formula; case; method; remark; e²qQ/h for ¹¹B [MHz]
cubic BN; vanadium dopant on a boron site, charge -1, spin 3/2, about C3v symmetry, nucleus: B with 4 N at 1.50 to 1.59 Å, 2.57 Å from the atom with the most spin, mean of 3 alike; DD-PBE0 on HSE06 geometries; the sign means little, as η is near 1; 0.49